Calculated properties

Within RPBE on rescaled r2SCAN geometries, a pair of substitutional ruthenium (replacing aluminum) and interstitial hydrogen atoms in Al (space group Fm-3m, cubic) (108-site supercell, 3.33 Å apart, sharing 2 host neighbours, H beside 4 Al) (remark: not checked against measurements; takes r2SCAN's k-mesh correction, which is too large for this functional) is found to have a binding energy E_b (positive values indicate an attractive interaction) of 0.055 eV. Within r2SCAN+rVV10//rev-vdW-DF2, the elementary step AlBrCl2* + * → AlBrCl* + Cl* on Al3Ta(110) with Al termination (remark: the same calculation in rev-vdW-DF2 missed its lab check) is found to have an activation energy from the adsorbed reactant of 0.59 eV and an energy of the activated complex relative to the reactant in the gas phase of -1.90 eV. the aqueous equilibrium [NbO(OH)4(H2O)]⁻ + H3PO4 ⇌ [NbO(HPO4)(OH)2(H2O)]⁻ + 2 H2O (ligand, in any protonation state: phosphate) was studied in PBE0-D3(BJ)/SMD//B3LYP-D4 with no outer waters (remark: not checked against measurements, and ωB97M-V/SMD's mean absolute error on binding constants is 8.1 log units), where its common logarithm of the reaction equilibrium constant at 25 °C equals 14.7. Within r2SCAN-D4//PBE0-D3(BJ), the gas-phase reaction TaCl4(OtBu) → TaCl4 + OtBu (remark: not checked against measurements) is found to have a reaction enthalpy for bond cleavage at 298 K of 395.5 kJ mol⁻¹. An In atom (neighbours O at 2.11, 2.12, 2.15 and 2.21 Å; nearest metal Ga at 3.24 Å; 2.31 Å from the defect) with the most spin in its sphere at an O vacancy (charge +1; the missing O was bonded to 3 In and 1 Zn; nearest metals In at 2.3 Å, Zn at 2.5 Å, In at 2.5 Å, In at 2.6 Å and In at 3.0 Å) in amorphous In-Ga-Zn oxide (In:Ga:Zn = 1:3:6) was studied in HSE06 on r2SCAN geometries (remark: not checked against measurements; a learned potential made the glass; it may ionize in a larger cell; this method's Ga and In couplings were 30 to 70% too small in two measured radicals; the isotropic part lacks core polarization; this form is never the stable one in HSE06), where its ¹¹⁵In hyperfine tensor average (A_xx + A_yy + A_zz)/3 equals 3359 MHz, its ¹¹⁵In hyperfine coupling tensor principal component (smallest in magnitude) equals 3313 MHz, its second-strongest principal hyperfine coupling to the indium-115 nucleus equals 3318 MHz and its ¹¹⁵In hyperfine coupling tensor principal component (largest in magnitude) equals 3446 MHz. Within optB88-vdW//rev-vdW-DF2, *CH3CH → *CH2CH + *H on the N/Ti-terminated TiN(100) facet (remark: not checked against measurements) is found to have a reaction energy at infinite separation of the adsorbed species of 0.34 eV. Within RPBE + defect scattering theory, the point defect Ni_Cu in CuAl (space group C2/m, monoclinic) (the 4i Cu site whose nearest neighbor is Al at 2.49 Å, cell with β = 125°) (remark: not checked against measurements) is found to have an orientationally averaged specific residual resistivity (dilute limit) of 0.994 μΩ cm per at.%. The Shockley partial of 30° character in AlAs (space group F-43m, cubic) (Burgers vector 1/6⟨112⟩, line along ⟨110⟩, glide plane (111), core structure: glide set, with its core atoms paired along the line, dipole array with cores 19 Å apart) was studied in r²SCAN (remark: not checked against measurements), where its mean core energy of the Al and As cores for a core radius of one Burgers vector equals 0.184 eV/Å, its total energy per unit length of dislocation line, E_core + E_el + E_SF, Al/As core average equals 0.419 eV/Å, its elastic energy prefactor Kb²/(4π) of the dislocation line equals 0.124 eV/Å and its mean dislocation formation volume per unit length for the Al and As cores equals 1.3 Å³/Å. Within BEEF-vdW on rescaled rev-vdW-DF2 geometries, substitutional Cl at a site 2.2 Å below the Ir(111) surface (remark: the same calculation in rev-vdW-DF2 missed its lab check on pure metals) is found to have an E_sub (Cl from HCl(g) − ½H2(g), Ir to Ir(s)) of 4.75 eV and an energy of the impurity at this site relative to the same kind of site 4.4 Å deep (negative means more stable here) of -0.33 eV. Within rev-vdW-DF2, Ta(CH3)3Cl2* on the N-terminated ε-TaN(10-11) surface (remark: this method missed its lab check; some starts fell apart, so it may be short-lived) is found to have an adsorption energy ΔE_ads (exothermic negative) of -3.46 eV and a formation energy ΔE_f with respect to solid tantalum and gaseous CH4, HCl and H2 of -2.58 eV. Within HSE06 (partly with r2SCAN force constants) + T-matrix and Boltzmann transport, Zr on Ga's site in ZnInGaO4 (space group R3m) (ordered model, charge +1, no free-carrier scattering, 1e20 defects/cm³) (remark: the same calculation in r2SCAN missed its lab check on dopants that give free carriers; the defect's scattering is probably a little low; the real, disordered material conducts heat much less well) is found to have an in-plane (⊥ c) lattice thermal conductivity at 300 K of 26.7 W m⁻¹ K⁻¹ and a lattice thermal conductivity along the c axis at 300 K of 19.0 W m⁻¹ K⁻¹. the aqueous cleavage of the Ga-O bond of Ga(OH)2(H2O)-OIn(OH)2(H2O) (a cluster model of an oxide of In, Ga, Zn or Sn, such as IGZO or ITO) by HF2⁻ (3 further explicit waters, etchant at 1 mol/L, a path on which the metal first binds the new group) was studied in LC-ωPBE-D3(BJ)/SMD//B3LYP-D4 (remark: this method missed its lab check; the change with temperature is unreliable; rough, as its top isn't a saddle; the metal has fewer neighbors than in many solids, so may react far more easily than its film; the metal may hold too few waters; ωB97M-V's barriers on metals are below measured ones; forms with a further bridge, which can be much lower, were left out), where its log10 of the pseudo-first-order Eyring rate constant per bond in s⁻¹ at 80 °C and 1 mol/L etchant equals 10.7.